hybrid DFT (HSE06) gives the Zr-vacancy pair (Zr_Al–V_Al) in AlN (charge -1, spin 1/2, about C1 symmetry, nucleus: Al with 4 N at 1.87 to 1.90 Å, 1.87 Å from the atom with the most spin) (remark: the sign means little, as η is near 1) a quadrupole coupling constant C_Q(²⁷Al) of 3.88 MHz and an asymmetry parameter η of 0.90. DD-PBE0 on HSE06 geometries predicts that Ca on Al's site in α-Al2O3 (R-3c) (charge +1, spin 1, about C1 symmetry, nucleus: Al with 6 O at 1.85 to 1.97 Å, 1.87 Å from the atom with the most spin) has a quadrupole coupling constant C_Q(²⁷Al) of 1.14 MHz and a spin density integrated over the atom's Voronoi cell of -0.004 electrons.